First-principles data

With r²SCAN, we obtain for FeB-type YNi (space group Pnma, No. 62) a NN Ni–Ni separation of 2.47 Å and a closest Y–Ni contact distance of 2.87 Å. Calculations on BaCa$_2$CdS$_4$ (space group Cmcm, No. 63) with r2SCAN+rVV10 yield a closest Cd–S contact distance of 2.48 Å, a closest Ca–S contact distance of 2.76 Å and a closest Ba–S contact distance of 3.13 Å. Calculations on DyRh5Si3 (space group P63/m, no. 176) with r²SCAN yield a closest Rh–Si contact distance of 2.31 Å and a closest Dy–Si contact distance of 3.04 Å. With r²SCAN, we obtain for ordered ZrAs$_{0.25}$P$_{0.75}$ (space group R-3m, No. 166) a closest Zr–P contact distance of 2.61 Å and a closest Zr–As contact distance of 2.76 Å. Calculations on Sc6Rh2Ag (space group Immm) with r²SCAN yield a closest Sc–Rh contact distance of 2.56 Å and a closest Sc–Ag contact distance of 2.91 Å. Calculations on Hf2NiAg3 (space group P4mm) with r²SCAN yield a closest Hf–Ag contact distance of 2.68 Å, a closest Hf–Ni contact distance of 2.72 Å and a NN Ag–Ag separation of 2.82 Å. Calculations on Pd$_6$CuGa$_2$ (space group P4$_2$/mnm, No. 136) with r²SCAN yield a closest Pd–Cu contact distance of 2.52 Å and a closest Pd–Ga contact distance of 2.59 Å. Calculations on Li$_2$NpN$_2$ (space group P-3m1, No. 164) with r²SCAN yield a closest Li–N contact distance of 2.08 Å and a closest Np–N contact distance of 2.38 Å. Calculations on Li$_3$Cu$_4$FeO$_8$ (space group C2/m, No. 12) with r2SCAN+U yield a closest Cu–O contact distance of 1.89 Å, a closest Fe–O contact distance of 2.03 Å and a closest Li–O contact distance of 2.08 Å. Calculations on Ba5Pd6Ge6 (space group Im-3m) with r²SCAN yield a NN Ge–Ge separation of 2.50 Å, a closest Pd–Ge contact distance of 2.66 Å, a closest Ba–Pd contact distance of 3.32 Å and a closest Ba–Ge contact distance of 3.44 Å. With r2SCAN+rVV10, we obtain for RuHBr$_4$ (space group C2/c, No. 15) a closest H–Br contact distance of 1.71 Å and a closest Ru–Br contact distance of 2.48 Å. With r²SCAN, we obtain for Ba$_2$Pb (space group Pnma, No. 62) a closest Ba–Pb contact distance of 3.51 Å. With r2SCAN+rVV10, we obtain for CuTeCl$_6$ (space group C2, No. 5) a closest Cu–Cl contact distance of 2.20 Å and a closest Te–Cl contact distance of 2.36 Å. With r2SCAN+rVV10, we obtain for C12H12N10O10S2Zn (space group P-1) a closest C–H contact distance of 1.08 Å, a closest O–N contact distance of 1.24 Å, a closest C–N contact distance of 1.31 Å, a closest O–S contact distance of 1.42 Å and a closest Zn–N contact distance of 2.11 Å. Calculations on PrICl$_2$ (space group P2$_1$/m, No. 11) with r2SCAN+rVV10 yield a closest Pr–Cl contact distance of 2.92 Å and a closest Pr–I contact distance of 3.29 Å. Calculations on Cs$_2$AgAmCl$_6$ (space group Fm-3m, No. 225) with r2SCAN+rVV10 yield a closest Ag–Cl contact distance of 2.68 Å, a closest Am–Cl contact distance of 2.69 Å and a closest Cs–Cl contact distance of 3.80 Å.